Simulation summary

compound	case	theory	remark	indium-115 quadrupolar coupling C_Q [MHz]
reduced-density amorphous InGaZnO4 (ρ = 5.53 g cm⁻³)	In atom (bonded to 6 O at 2.13 to 2.55 Å), pristine structure from quench run 1	LAK on r²SCAN geometries	such values missed their lab check, which had only other elements; a learned potential made the glass; the sign means little, as η is near 1	161